the thermal ALD cycle Rh(acac)(CO)₂ / purge / O₃ / purge for Rh on Rh(100) (doses: 10 Pa for 2 s then 100 Pa for 10 s, with 5 s purges, acac: acetylacetonate) was studied in a mean-field microkinetic model on RPBE//rev-vdW-DF2 (worse than guessing on published processes) (remark: this model missed its lab check; the model has no sink for the precursor's carbon, so any that stays limits growth; saturation is unsure, as dense layers rebuild the surface; etching; that may be false, as this functional puts deposition too far uphill; the outcome rests on a by-product's vapour pressure, which is very unsure; etching may be this functional's error), where its net growth per cycle of rhodium at a deposition temperature of 400 °C equals -0.78 atoms/nm².